formula; symmetry; theory; distance to the next valence band [eV]
Pb(SeH)Br; C2/m, No. 12; r2SCAN+rVV10; 0.54
Cs3H2Br; P-3m1; r2SCAN+rVV10; 0.38
BiSbTeSe2; R3m, No. 160; r2SCAN+rVV10; 1.06
SrZnP14; Pnma, No. 62; DFT-r2SCAN; 0.00
YInTe2; P3m1; r2SCAN+rVV10; 0.79
Rb2CuCl7; I4/mmm, No. 139; r2SCAN+rVV10; 0.00
Sr2TbPaO6; P21/c, No. 14; DFT-r2SCAN; 0.00
tetragonal PtS; -; DFT-r2SCAN; 0.00
Tl3VSe4; I-43m, No. 217; r2SCAN+rVV10; 0.00
YSbO4; P-1, No. 2; DFT-r2SCAN; 0.08
C16H12CdN6S4; P21/c, No. 14; r2SCAN+rVV10; 0.00
CdSiAsP; I212121; DFT-r2SCAN; 0.17
Mg2Ge3O8; C2/m, No. 12; DFT-r2SCAN; 0.03
Au3VTe4; P-43m, No. 215; r2SCAN+rVV10; 0.00
Rb4H2IBr; P2/m; r2SCAN+rVV10; 0.22
Ca2Ag3AsO6; C2/m, No. 12; DFT-r2SCAN; 0.23